Simulation summary

At the hybrid DFT (HSE06) level, Na2AgPdCl6 (space group P1) shows a calculated least direct gap of 1.10 eV.
According to hybrid DFT (HSE06), C8H15ClN4O3 (space group P-1) has a calculated least direct gap of 3.35 eV and a calculated band gap with spin-orbit coupling of 3.27 eV.
According to hybrid DFT (HSE06), CsNaAg2I4 (space group I222) has a calculated least direct gap of 3.95 eV, a calculated band gap with spin-orbit coupling of 3.03 eV and a calculated least direct gap with spin-orbit coupling of 3.70 eV.
According to hybrid DFT (HSE06), CeCrS3 (space group Pnma) has a calculated least direct gap of 0.97 eV.